Computed values

Task: estimate the LDA result for a perovskite SrTiO3/BaZrO3 (111) superlattice (3 cation planes alternating with 1, at zero stress, P1 space group, pseudo-cubic axes ordered a ≤ b ≤ c) (remark: not checked against measurements; functionals disagree on how polar it is; omits the quantum motion that keeps real SrTiO3 non-polar).
Answer: average polar displacement of Ti along a 0.002 Å, average b-axis polar displacement of titanium atoms 0.019 Å and average Ti polar off-centering along c 0.007 Å

Q: What does rev-vdW-DF2//r2SCAN+rVV10 give for PH3 adsorbed on β-Si3N4(0001) with 6.0 OH and 6.0 NH per nm² (coverage 0.67 per nm², intact) (remark: not checked against measurements; the surface is metastable, as it has a lower form)?
A: The adsorption energy E_ads (negative = exothermic) is -0.28 eV.

Task: estimate the DD-r2SCAN result for a strontium atom occupying a hafnium lattice site in m-hafnium dioxide (spin state with total moment 1 μB for defect charge -1 and 0 μB for defect charge -2) (remark: one charge is never the lowest (negative U); such values missed their lab check).
Answer: E_em for electron capture at q = -1 (vertical, if radiative) 3.33 eV

Task: estimate the transition-state theory on optB88-vdW//r2SCAN+rVV10 result for the reaction HfCp(NMe2)3 → Hf(C5H5)(NMe2)2* + NMe2* (HfCp(NMe2)3 = (cyclopentadienyl)tris(dimethylamido)hafnium) at a full inhibitor layer of CF3COOH (bound by CF3COOH → C2O2F3* + ½ H2; 6.3 per nm²) on Ru(0001) (clean surface) (supercell area 1.57 nm², p_gas = 10 Pa) (remark: not checked against measurements; a surface atom is drawn up, over an unknown barrier; from a constrained structure, not a true saddle; its electronic state is in doubt; the adsorbed precursor is ionized, so this holds only at about one per cell; the top may be a constrained point on the way into the layer; with estimated vibrations).
Answer: log10(k/s⁻¹) from the adsorbed state at 250 °C -51.8

Q: What does LC-ωPBE-D3(BJ)/SMD//B3LYP-D4 give for Si-O bond scission in Si(OSiH3)2(CH3)-OSiH3 (low-k SiCOH cluster model) by aqueous HF2⁻ in the presence of NH4⁺ (microsolvated by 3 additional H2O, c(preassociated etchant) = 1 mol/L, associative path) (remark: this method missed its lab check)?
A: The activation free energy at 25 °C (largest rise from the reactants or any earlier minimum) is 68.3 kJ mol⁻¹ and the log10 of the pseudo-first-order Eyring rate constant per bond in s⁻¹ at 25 °C and 1 mol/L preassociated etchant is 0.8.

Q: What does r2SCAN+rVV10 give for polar Pca2₁ Hf0.5Zr0.5O2 containing Sc on 6.25% of cation sites together with compensating O-site vacancies on 1.56% of O sites (uniform cation-plane-crossing switching path through Pbcm (oxygen crosses), (111) film, ε_biax = +2%, one quasirandom Hf15Zr15Sc2O63 cell) (remark: not checked against measurements)?
A: The ferroelectric switching barrier is 160.7 meV per formula unit, the relative energy of the reversed state (initial state = 0, dopants not redistributed) is -3.4 meV per formula unit, the P_sp (half the switching charge along c) is 70.0 μC/cm2 and the spontaneous polarisation normal to the film surface, P_s,⊥ is 39.7 μC/cm2.

Task: estimate the r2SCAN+rVV10//rev-vdW-DF2 result for the surface reaction MoCl2_ads → MoCl_ads + Cl_ads on Mo(110) with 5.3 × 10¹⁴ cm⁻² of preadsorbed C (slab cell with a surface area of 1.12 nm²) (remark: the same calculation in rev-vdW-DF2 missed its lab check on clean surfaces' barriers; the surface itself rearranges; the layer has a lower arrangement that the search missed; the layer rearranges into a higher form than its reference, and a lower one may exist).
Answer: barrier height from the adsorbed reactant to the transition state 0.03 eV

Task: estimate the PBE0-D4//rev-vdW-DF2 result for the sublimation 1/2 Ga2(C2H4S2)2(Me)2(s) → GaC3H7S2(g) (C2H4S2 has SMILES [S-]CC[S-]) (P-1 phase, molecular solid, 1 formula unit in each primitive cell) (remark: the same calculation in rev-vdW-DF2 missed its lab check on differences between like compounds; a free molecule has an imaginary mode).
Answer: static-lattice sublimation energy 141.9 kJ mol⁻¹ and molar sublimation enthalpy Δ_subH_m(298 K) 136.3 kJ mol⁻¹